Computed values

Formula & System & Method & Remark & Result \\
\hline
amorphous HfO2 film surface with an areal OH density of 6.7/nm² & HfCl4 adsorbed on a full inhibitor layer of pivalic acid (bound by tBuCOOH + OH* → C5H9O2* + H2O; 3.3 per nm²), less one molecule per cell,, 1.19 nm² cell, gas at 10 Pa & transition-state theory on HSE06-D3(BJ)//r2SCAN+rVV10 & not checked against measurements; one patch of a glass that a learned potential made; with estimated vibrations & log10 θeq of the intact molecule at 250 °C, neglecting reactions 0.0 \\
pristine (100) surface of TiN & (1,3-cyclohexadiene)(p-cymene)ruthenium adsorbed on a full inhibitor layer of bis(dimethylamino)dimethylsilane (bound by SiMe2(NMe2)2 → SiC4H12N* + C2H6N*; 1.1 per nm²), less one molecule per cell,, 1.78 nm² cell, gas at 10 Pa & transition-state theory on rev-vdW-DF2//r2SCAN+rVV10 & not checked against measurements; with estimated vibrations & log10 θeq of the intact molecule at 250 °C, neglecting reactions -5.1 \\
clean tungsten (110) surface & SiH3(NSi2H6) adsorbed on a full inhibitor layer of aniline (bound by aniline → C6H6N* + ½ H2; 2.7 per nm²), less one molecule per cell,, 1.48 nm² cell, gas at 10 Pa & transition-state theory on r2SCAN+rVV10 & not checked against measurements; with estimated vibrations & log10 θeq of the intact molecule at 250 °C, neglecting reactions 0.0 \\
bare Ru(10-10) & MoO2Cl2 adsorbed on a full inhibitor layer of aniline (bound by aniline → C6H6N* + ½ H2; 3.3 per nm²), less one molecule per cell,, 0.92 nm² cell, gas at 10 Pa & transition-state theory on rev-vdW-DF2//r2SCAN+rVV10 & not checked against measurements; its electronic state is in doubt; r2SCAN+rVV10's magnetism here may be an artefact; with estimated vibrations & log10 θeq of the intact molecule at 400 °C, neglecting reactions 0.0 \\